Computed values

- MgTi4Rh5 (P4/mmm): PET-OMat-S (machine-learned potential) formation energy from the elements -0.75 eV atom⁻¹
- NaIBr3 (P-1): DFT (r2SCAN) (remark: doubtful) electron effective mass m* 1.53 mₑ
- L12 NbRu3, Sc on the Ru site (Sc_{Ru}), on 1 of 24 sublattice sites: hybrid DFT (HSE06) (remark: doubtful: it includes the strain energy of another functional's geometry) substitution energy E_sub 0.14 eV
- tetragonal Zr3RuLi2 (P4/mmm): PET-OMAD-S (machine-learned potential) atomic volume 17.7 Å^3/atom